Computed values

Compound  Space group  System  Functional  Remark  Result  experiment
MgBi₂O₆  #136  (001) slab, thickness t = 14.7 Å  HSE06  -  calculated Eg 1.7 eV  bulk MgBi2O6 (P42/mnm): optical gap 1.61 eV (diffuse reflectance)
Ga₂Al₂P₃Sb  #5  neutral P_Al, 32-atom host supercell, chemical potentials taken from the elemental phases  r2SCAN  -  formation energy E_f 3.0 eV  -
Ag2Ga2Se3Te  C2  Ge substituting for Ga, 1 in 8  r2SCAN  -  a-axis lattice constant 12.82 angstrom; lattice parameter b 6.065 angstrom; c 6.166 angstrom; mean dopant–neighbour distance over the 4 closest atoms 2.583 angstrom; volumetric strain based on volume per atom 1.019 %  -
CaMg₄Ag₂  #136  -  LDA  doubtful: it includes the strain energy of another functional's geometry  heat of formation -0.2 eV/atom  -
Co₂Ni₃Cu₂  #107  (100) slab, thickness t = 4.9 Å  r2SCAN  -  surface energy per unit area 2.2 J m-2  -
Sc₃Pd₂Ni  #164  (101̄0) slab, thickness t = 7.9 Å  r2SCAN+rVV10  -  DOS within ~0.2 eV of EF 0.829 states/eV per atom  -
VPd₉Zn₂  #123  neutral v_Pd (site 3 of 4), 48-atom supercell  PBEsol  -  DOS within ~0.4 eV of EF 0.875 states/eV per atom  -
SrCuBiS3  P21/m  -  HLE16  doubtful  CBM effective mass 0.64 mₑ  -
InGaAlP₃  #9  (010) slab, thickness t = 17.8 Å  PBEsol  -  electron affinity 4.2 eV  -
Y₃Sc₃SiSe₃S₂  #1  -  LDA  doubtful: it includes the strain energy of another functional's geometry  heat of formation -1.9 eV/atom  -
Ca3MgO4  Pmmm  N substituting for O (site 2 of 3), 1 in 16  r2SCAN  doubtful  largest local magnetic moment (spin contribution) 0.797 μB  -
SrLa₃Rh₈  #160  neutral V_Rh (site 4 of 4), 36-atom host supercell, chemical potentials taken from the elemental phases  r2SCAN+SOC  doubtful: it includes the strain energy of another functional's geometry  formation energy E_f 1.9 eV  -
Mg₃ScNi₄  #123  (110) slab, thickness t = 6.5 Å  PBEsol  -  surface energy per unit area 1.5 J m-2  -
La₂SeSTe₄  #38  2D sheet, 1L  rVV10  doubtful  cleavage energy Ecl 0.5 J m-2  -
Pd₃Tl₂Se₂  #166  S_Se, site fraction 1/8  MS-B86bl  -  DOS within ~0.4 eV of EF 0.521 states/eV per atom  -
Sc2CrC2  C2/m  (001) surface, 16.5 Å film  HSE03  -  calculated Eg 0.0 eV  -
Hf₂ZrPd₄Si₄  #71  -  PBEsol  -  mean atomic volume 16 Å³/atom  -
WMo₃S₃Se₅  #1  neutral V_Se (site 1 of 5), 24-atom host supercell, chemical potentials taken from the elemental phases  SCAN  doubtful: it includes the strain energy of another functional's geometry  formation energy E_f 2.7 eV  -
Mo2Re2S5Se3  Pm  -  r2SCAN+rVV10+SOC  doubtful: it includes the strain energy of another functional's geometry  heat of formation -0.6 eV/atom  -
HfPo  #194  -  r2SCAN+SOC  -  DOS within ~0.4 eV of EF 0.384 states/eV per atom  -
Ta₃Ni₂  #139  (110) slab, thickness t = 4.5 Å  PBEsol  -  work function Φ 4.6 eV  -
Mg₂BiPO₆  #63  Se_O (4-fold site), site fraction 1/24  WC  doubtful: it includes the strain energy of another functional's geometry  substitutional energy 4.6 eV  -
Ge7Si  Pm  neutral Si-on-Ge antisite (site 6 of 7), 32-atom cell, Si-rich  MACE-MPA-0 (machine-learned potential)  -  formation energy E_f 0.0 eV  -
Cu2SnTe3  Cm  I substituting for Te (next to 3 Cu and 1 Sn), 1 in 15  r2SCAN  -  a-axis lattice constant 7.507 angstrom; lattice parameter b 13.10 angstrom; c 4.346 angstrom; mean dopant–neighbour distance over the 4 closest atoms 2.809 angstrom; volumetric strain based on volume per atom 1.269 %  -
W₂TiMoSe₈  #25  -  r2SCAN+rVV10  -  a-axis lattice constant 3.332 angstrom; lattice parameter b 12.98 angstrom; c 5.817 angstrom  -
Ti8AlC4  C2/m  neutral H interstitial, 26-atom cell, from the pure elements  r2SCAN+D3(BJ)  doubtful: it includes the strain energy of another functional's geometry  formation energy E_f -0.6 eV  -
FePt₃Ga  #15  (010) slab, thickness t = 21.7 Å  TM  -  DOS within ~0.2 eV of EF 0.604 states/eV per atom; near-EF spin polarization -37.77 %; largest local magnetic moment (spin contribution) 3.167 μB  -
Na₂LaSbTeS₃  #6  -  HSE06  -  mean atomic volume 26 Å³/atom  -
VW₈Mo₄  #166  -  r2SCAN  -  DOS within ~0.4 eV of EF 0.443 states/eV per atom  -
Nb₅Al  #65  (010) slab, thickness t = 13.6 Å  HSEsol  -  DOS within ~0.2 eV of EF 0.724 states/eV per atom  -
Rh₅Sn  #12  -  r2SCAN  -  shortest interatomic distance 2.660 angstrom  -
FeCo₅Ni₂  #139  (100) slab, thickness t = 8.7 Å  MACE-MPA-0 (machine-learned potential)  -  surface energy per unit area 2.4 J m-2  -